Computed values

| Formula | Space group | Theory | Result |
|---|---|---|---|
| ZrRh5As | P4/mmm | r2SCAN | interband ε_2 at 0.5 eV 63; interband ε_2 at 0.75 eV 45; interband ε_2 at 1 eV 40; interband ε_2 at 1.25 eV 30; interband ε_2 at 1.5 eV 22; interband ε_2 at 2 eV 21 |
| Y3IrCu2Al3 | P-62m | r2SCAN | interband ε_2 at 0.5 eV 70; interband ε_2 at 0.75 eV 46; interband ε_2 at 1 eV 31; interband ε_2 at 1.25 eV 17; interband ε_2 at 1.5 eV 11; interband ε_2 at 2 eV 14 |
| Ni2AuAl | P4/mmm | r2SCAN | interband ε_2 at 0.5 eV 72; interband ε_2 at 0.75 eV 52; interband ε_2 at 1 eV 38; interband ε_2 at 1.25 eV 29; interband ε_2 at 1.5 eV 21; interband ε_2 at 2 eV 14 |
| Sc4BiSe2 | Cmcm | r2SCAN | interband ε_2 at 0.5 eV 64; interband ε_2 at 0.75 eV 37; interband ε_2 at 1 eV 21; interband ε_2 at 1.25 eV 18; interband ε_2 at 1.5 eV 16; interband ε_2 at 2 eV 11 |
| Pr7Ni3 | P63mc | r2SCAN | interband ε_2 at 3 eV 12; interband ε_2 at 5 eV 4.8 |
| Zr4GeSb | P4/mcc | r2SCAN | interband ε_2 at 0.5 eV 51; interband ε_2 at 0.75 eV 37; interband ε_2 at 1 eV 33; interband ε_2 at 1.25 eV 27; interband ε_2 at 1.5 eV 23; interband ε_2 at 2 eV 20 |
| UNi2B2C | I4/mmm | r2SCAN | interband ε_2 at 3 eV 12; interband ε_2 at 5 eV 7.1 |
| Sr2MnPtO6 | I4/m | r²SCAN+U | interband ε_2 at 0.5 eV 6.1; interband ε_2 at 0.75 eV 7.7; interband ε_2 at 1 eV 7.2; interband ε_2 at 1.25 eV 5.6; interband ε_2 at 1.5 eV 7.5; interband ε_2 at 2 eV 5.2 |